Simulation summary

Formula  Symmetry  experiment  Method  Formation energy [eV/atom]
Li2CaAmH6  Fm-3m, no. 225  -  r²SCAN  -0.54
B2O3  I-42d, no. 122  B2O3 (α (hexagonal), P3121): formation enthalpy -1272.8 kJ/mol, or -2.6383 eV/atom (single crystal)  PBE  -2.36
LaCo3Ni2  P6/mmm  -  r2SCAN+rVV10  -0.03
Cs3Fe2I2Cl7  C2/m, no. 12  -  r2SCAN+U+rVV10  -1.48
LaSbTe  Pnma, no. 62  -  r²SCAN  -1.49
CaEr6Pt2Po2  Imm2, no. 44  -  r²SCAN  -1.03
KPtGe2  R-3m, no. 166  -  r2SCAN+rVV10  -0.36
Ir10B  P3m1, no. 156  -  r²SCAN  -0.03
RbHSe·H2O  Cmc21  -  r2SCAN+rVV10  -0.93
HgZnGeS4  I-4, no. 82  -  PBEsol  -0.43
FeIn2O4(OH)  P3m1, no. 156  -  r²SCAN  -1.65
Rb2PbBr2Cl4  I4/mmm, no. 139  -  r2SCAN+rVV10  -1.50
LaRhB  P213, no. 198  -  r²SCAN  -0.55
NaMgBO3  C2/c  -  r²SCAN  -2.62
HgHI  P4/nmm, no. 129  -  r2SCAN+D4  -0.06
KBiPd2O4  P4/mmm, no. 123  -  r2SCAN+rVV10  -0.97
CsFeGeO4  Cc, no. 9  -  r2SCAN+U  -1.89
Dy4Tl3  R-3, no. 148  -  PBE  -0.30
AgMoO2F4  P2/m, no. 10  -  r2SCAN+U  -1.85
Tl2SnS3  Cmcm, no. 63  -  r²SCAN  -0.50
Y3Rh4Si4  I-43m  -  r²SCAN  -1.00
Si3O5F2  Ama2, no. 40  -  r²SCAN  -3.09
Li2CoO2  Immm, no. 71  -  r²SCAN  -1.63
Co2MoGa  Fm-3m, no. 225  -  r²SCAN  -0.08